First-principles data

When hexagonal VW<sub>3</sub>C<sub>4</sub> in P6<sub>3</sub>/mmc, No. 194 is calculated with r²SCAN (remark: the magnetic order is undecided), the largest atomic moment is 0.64 μB, the magnetisation is 0.11 T, the size of the spin polarisation at Fermi level is 50 % and the lead of parallel spins over the best other order is 3 meV per magnetic atom.